Computed values

TaW₃Si₈ (tantalum tungsten silicide) (P4/mmm, #123) / vdW-DF-cx / N(E) within ~0.4 eV of EF 0.224 states/eV per atom
ordered CdSe₀.₇₅Te₀.₂₅ (P4/mmm, #123), Cl substituting for Te, 1 of 4 replaced / DFT (r2SCAN) / N(E) within ~0.4 eV of EF 0.065 states/eV per atom
TiSiC₂ (P3m1, #156) / hybrid DFT (HSE06) / calculated smallest direct gap 1.731 eV
Sn3SiGe4 (P-43m), Sb substituting for Sn, 1 in 12 / MACE-MPA-0 (machine-learned potential) / substitution energy 0.21 eV
HfNbNO₃(100) (P2₁, #4), film 14.9 angstroms in thickness / PBE0@PBE / calculated smallest direct gap 4.805 eV
ordered Ge₀.₂₅Si₀.₇₅O₂ (C2/m, #12), F substituting for O (site 1 of 3), 1 of 24 replaced / SevenNet-0 (machine-learned potential) / substitution energy 0.77 eV
Cu₂CdSn intermetallic (P6̄m2, #187) / MACE-MPA-0 (machine-learned potential) / lowest zone-center optical phonon frequency (negative if imaginary) 88.64 cm^-1
Y₆Cd₂AlGaS₁₄ (P3, #143) / DFT-PBEsol (remark: doubtful) / hole eff. mass (directional harmonic avg.) 0.810 mₑ